First-principles data

With r2SCAN meta-GGA, we obtain for CoAl2Ge in C2/m, No. 12 (treated as non-magnetic) a density of 5.29 g/cc, a cohesive energy of the solid of 4.12 eV per atom and a Fermi-level density of states of 0.28 per eV per atom. Calculations on CaBe4SiP2 in R-3m, No. 166 with r2SCAN meta-GGA yield a net magnetization of 0.00 μB/atom. Calculations on BaCo8RuSi4 in I4/mcm with r2SCAN meta-GGA (remark: the magnetic order is undecided) yield a maximum local magnetic moment of 1.66 Bohr magnetons, a μ0M of 0.53 T, an absolute DOS spin polarization at EF of 15 % and a lowest energy among non-FM spin configurations, referenced to FM of 1 meV per magnetic atom. Calculations on Nb3MoO8 in Cm, No. 8 with r2SCAN+U (remark: not an altermagnet) yield a maximum spin polarization of the current over all directions of 0.00 %, a max. AM spin splitting of 0.00 eV and an average altermagnetic spin splitting of 0.000 eV. With r2SCAN+rVV10, we obtain for a (110) slab of Cu2MgGeSe4 in I-4, No. 82 a surface energy per unit area of 0.89 J m⁻². With r2SCAN meta-GGA, we obtain for CaI2 in P42/mnm a density of 3.80 g/cc, an E_compound − E_competing phases of 40 meV atom⁻¹ and a cohesive energy of the solid of 3.36 eV per atom. Experimentally, CaI2 (P-3m1) has a density of 3956 kg/m³ (298 K) and a cohesive energy of 3.18 eV per atom (heats of formation). With r2SCAN meta-GGA, we obtain for MnCoAl2 in R-3m, No. 166 a stabilisation energy of spiral magnetic order with respect to the lowest-energy collinear order of 0.0 meV per magnetic atom, a turn angle per unit length of the magnetic spiral of 0 ° per nm and a deviation from collinearity of the nearest mutually rotated spins in the spin spiral of 0.00 deg. With the RPA on formation and cohesion (on r2SCAN's orbitals), we obtain for LaRhAl4Si2 in R-3m a RPA formation energy of -0.56 eV per atom.